Calculated properties

At the HSE06+D3(BJ) level, C4Te6 [P21/c] shows a computed smallest direct gap of 0.938 eV and a hole mass (harmonic mean over directions) of 0.669 m_e.
At the PBEsol0 level, MgMoN2 [P63/mmc] (-0.5% uniaxial strain along [11-20]) shows a computed smallest direct gap of 3.153 eV.
According to DFT-HSE06, LuGeNO2 [Imma] has a computed smallest direct gap of 2.900 eV and a hole mass (harmonic mean over directions) of 0.702 m_e.
At the HSE03 level, LiHg2InSe2S2 [P-4] (+1% biaxial strain in the (001) plane) shows a computed smallest direct gap of 1.345 eV.
According to DD-r2SCANH, In3AlP3As [P3m1] has a computed smallest direct gap of 1.509 eV.
At the DFT-HSE06 level, Ca4ZnO5 [I4] (+1.5% biaxial strain parallel to (001), zero out-of-plane strain) shows a computed smallest direct gap of 4.592 eV, an energy relative to the unstrained cell of 4.874 meV/atom and a mean in-plane stress, positive in tension of 4.110 GPa.
According to HSE12, C4H6N2Se3 [P21/c] (constrained to the C4H6N2S3 lattice) has a computed smallest direct gap of 3.456 eV and a hole mass (harmonic mean over directions) of 2.875 m_e.
At the rSCAN level, RbVBr6 [F-43m] (constrained to the CsVBr6 lattice) shows a computed smallest direct gap of 0.525 eV.